When γ′-gallium monoselenide [#166] is calculated with a calculation of effective masses (r2SCAN on HSE06+D3's structure, without spin-orbit coupling), the magnitude of the exchange splitting of the conduction band edge is 0.00 eV, the interband spacing to the next-higher band at the electron band edge is 1.36 eV, the minimum energy spacing between the highest and second-highest valence bands near the band edge is 1.38 eV, the mh* along the lightest direction is 0.13 m_0, the largest principal effective mass of holes is 1.29 m_0 and the abs(Ev↑ − Ev↓) is 0.00 eV. As measured, GaSe (phase not stated) has a hole mass of 0.5 m_e (density-of-states, approximate value, p-type, Hall constant).
We ran linear response in r2SCAN on ScCu2 [I4/mmm] and found that its electron-phonon coupling strength is 0.23.
We ran DFT-r2SCAN on LiSrTl4 intermetallic [#63] and found that its signed spin polarisation of the current (majority +, minority −) is 0.00 %, its ωp,min over all directions is 3.80 eV, its largest principal value of the plasma frequency tensor is 5.31 eV, its resistivity–MFP product is 18.9 10⁻¹⁶ Ω m², its ρλ along the best axis is 15.0 10⁻¹⁶ Ω m² and its ρ × λ (worst-case axis) is 24.4 10⁻¹⁶ Ω m².
When SSe3Y3 [#214] (start: r²SCAN) is calculated with G0W0 from r2SCAN, the quasiparticle renormalization factor Z at EF from G₀W₀ on top of r²SCAN is 0.68, the G0W0 band narrowing at the Fermi level (r2SCAN starting point) is -5 % and the occupied quasiparticle bandwidth from one-shot GW on r2SCAN is 0.96 eV.
We ran DFT-r2SCAN on Sc2CoGe2 (scandium cobalt germanide) [#12] and found that its computed band gap is 0.00 eV.
When AgCuGeTe4Zn [#82] is calculated with DFT-HSE06, the mean atomic volume is 29.1 Å^3/atom.
We ran a fit to the RPA's screening (on r2SCAN's bands) on LuGaO3 (lutetium gallium oxide) [#185] and found that its inverse range of the dielectric screening is 1.46 Å⁻¹.
We ran strained cells' stresses (r2SCAN) on AgO6SbTe [#163] and found that its longitudinal modulus M passed to AMSET is 122 GPa.
We ran DFT-HSE06 on Fe-langasite Fe3O14Si2Sr3Ta and found that its mean atomic volume is 13.5 Å^3/atom.
We ran rev-vdW-DF2 on strontium trisulfide [#41] and found that its mean atomic volume is 24.4 Å^3/atom.
We ran DFT-r2SCAN on RbCa2Nb3O10 [P4/mmm] and found that its net magnetization is 0.00 μB per atom.
We ran DFT-r2SCAN on TiMn2Ga5 intermetallic [#139] and found that its mean atomic volume is 14.5 Å^3/atom.
When cubic double perovskite barium zinc tungstate is calculated with Boltzmann equation in r2SCAN+U, the proportion of κ_lat due to intermode phonon tunnelling at room temperature (Boltzmann transport, r²SCAN+U) is 7.33 %, the lattice thermal conductivity anisotropy κ_max/κ_min at room temperature (r2SCAN+U, BTE) is 1.00, the lattice thermal conductivity along the least conductive direction at room temperature (BTE, r2SCAN+U) is 4.46 W/(m K), the average phonon linewidth-to-frequency ratio at room temperature from the Boltzmann transport equation with r2SCAN+U is 2.27 % and the κl,avg (300 K, phonon BTE, r2SCAN+U) is 4.46 W/(m K).
When a (102)-oriented surface of Na2InAlTe4 (sodium indium aluminum telluride) [#82] is calculated with DFT-r2SCAN, the surface energy σ is 0.33 J/m^2.
We ran DFT-r2SCAN on Tl2VF4 (thallium vanadium fluoride) [#139] and found that its mass per unit volume is 7.45 g/cm3, its energy above the convex hull of competing phases is 59 meV/atom and its cohesive energy of the solid is 4.18 eV/atom.
We ran phonons alone in PBEsol, with the spins held in order, at 300 K on K2Cr3Te6 (potassium chromium telluride) [#12] and found that its electron-phonon resistivity ρe-ph at room temperature is 72.72 μΩ·cm.
We ran r2SCAN, with independent particles on CsAu4Bi4 intermetallic [#137] and found that its thin-film extinction coefficient (k) at λ = 248 nm is 2.08 and its film n at 248 nm is 1.22.
We ran DFT-r2SCAN on O20RuSb12 [#197] and found that its DOS effective mass of electrons mde is 6.95 m_0, its hole DOS mass is 9.49 m_0, its minimum CB to CB+1 separation ΔE_min around the CBM is 0.00 eV, its smallest principal value of the conduction-band effective mass tensor is 5.25 m_0, its largest principal value of the conduction-band effective mass tensor is 5.25 m_0 and its magnitude of the exchange splitting of the conduction band edge is 0.00 eV.
We ran Meep, on r2SCAN on Bi6VO12 [R-3] and found that its wire-grid polarizer extinction ratio at 193 nm is 35.6 dB and its WGP transmission T (λ = 193 nm) is 27 %.
We ran r2SCAN+U on KNiSbO4 [C2] and found that its net magnetization is 0.00 μB per atom.
When ScZr3O (scandium zirconium oxide) [#221] is calculated with isotropic Eliashberg theory in r2SCAN, the Tc (isotropic Migdal–Eliashberg) is 7.0 K.
We ran DFT-r2SCAN on HfIrAl5 intermetallic [#123] and found that its heat of formation is -0.63 eV/atom.
When ZnBe2Te3 (zinc beryllium telluride) [#9] is calculated with Boltzmann equation in r2SCAN, the relative coherence contribution to the lattice thermal conductivity at room temperature (r2SCAN) is 0.59 %, the ratio of maximum to minimum directional lattice thermal conductivity at room temperature from the Boltzmann transport equation with the r2SCAN functional is 1.16, the 300 K lattice thermal conductivity (LTC) in the lowest-κ direction from r2SCAN Boltzmann transport calculations is 16.04 W/(m K), the mode-averaged phonon linewidth normalized by frequency at room temperature with the r2SCAN meta-GGA is 0.5 % and the average lattice thermal conductivity at room temperature from the Boltzmann transport equation with r2SCAN is 17.45 W/(m K).
We ran the Boltzmann equation for a metal (on r2SCAN's electron-phonon coupling, with PBEsol's spin-orbit correction) on TlSn2Se3 (thallium tin selenide) [#164] (spin-orbit: if heavy) and found that its intrinsic (phonon-limited) resistivity ρe-ph at room temperature (r²SCAN plus SOC correction, if any) is 236.05 μΩ·cm, its phonon-limited resistivity along the most conductive direction at room temperature is 209.81 μΩ·cm, its ratio of the resistivity along the least conductive direction to that along the most conductive is 1.20, its electronic mean free path ℓ at room temperature from r²SCAN, with any spin–orbit coupling correction included is 0.9 nm, its electron transport relaxation time τtr at room temperature (Drude model, r2SCAN, incl. any SOC correction) is 1.7 fs and its r2SCAN resistivity of a square wire of width 8 nm at room temperature, including any spin-orbit correction is 227.4 μΩ·cm.